Simulation summary

compound & space group & system & theory & remark & result \\
\hline
GaAl7N8 & Cm, No. 8 & Mn_i center, an ordered alloy, with the pure elements as reservoirs & HSE06 & a lower state may be missing; a hybrid suits this metal reservoir poorly; not checked against measurements & formation energy with Fermi level at valence band top (charge 0) 7.07 eV; formation energy with Fermi level at valence band top (charge -1) 12.02 eV; formation energy with Fermi level at valence band top (charge -2) 17.02 eV \\
tantalum(V) nitride & Cmcm, No. 63 & Er_Ta center, on the 4c site with 6 N neighbours at a mean 2.08 Å, with chemical potentials relative to the elements of -3.47 eV for Er and -1.68 eV for Ta & r²SCAN with HSE06 band edges & a lower state may be missing; the guest's 4f shell is frozen; not checked against measurements & formation energy with Fermi level at valence band top (charge 0) 3.86 eV; formation energy with Fermi level at valence band top (charge -2) 5.08 eV; formation energy with Fermi level in mid gap 2.81 eV \\
hafnium silicate & I4_1/amd, No. 141 & Pb_Si center, in the growth that favours it most, with chemical potentials relative to the elements of -1.45 eV for Pb and -7.1 eV for Si & r²SCAN with HSE06 band edges + a polaron self-interaction correction & not converged with the cell's size; not checked against measurements & formation energy with Fermi level at valence band top (charge +1) 3.06 eV \\
MgZnSe2 & P-4m2, No. 115 & Cl_i center, an ordered alloy, in the growth that favours it most, with chemical potentials relative to the elements of -1.9 eV for Cl & r²SCAN+rVV10 with HSE06 band edges + a polaron self-interaction correction & a lower state may be missing; not checked against measurements & formation energy with Fermi level at valence band top (charge 0) 2.50 eV \\
Ga7AlAs8 & F-43m & Pt on Al's site, an ordered alloy, in the growth that favours it most, with chemical potentials relative to the elements of -1.24 eV for Pt and -0.98 eV for Al & r²SCAN with HSE06 band edges & the defect may not keep this charge in a larger cell; not checked against measurements & formation energy with Fermi level at valence band top (charge -3) 6.43 eV \\
zircon-type ZrSiO4 & - & C_Zr center, with the pure elements as reservoirs & HSE06 & a hybrid suits this metal reservoir poorly; not checked against measurements & formation energy with Fermi level at valence band top (charge -3) 27.90 eV \\
HZO & P-1, No. 2 & W_Zr center, an ordered alloy, in the growth that favours it most, with chemical potentials relative to the elements of 0 eV for W and -4.94 eV for Zr & r²SCAN with HSE06 band edges & not checked against measurements & formation energy with Fermi level at valence band top (charge -3) 15.98 eV \\
wurtzite cadmium selenide & P6_3mc, No. 186 & Pd_i center, in the growth that favours it most, with chemical potentials relative to the elements of -0.16 eV for Pd & r²SCAN+rVV10 with HSE06 band edges & a lower state may be missing; the defect may not keep this charge in a larger cell; an unsure finite-size correction; not checked against measurements & formation energy with Fermi level at valence band top (charge +3) 1.09 eV \\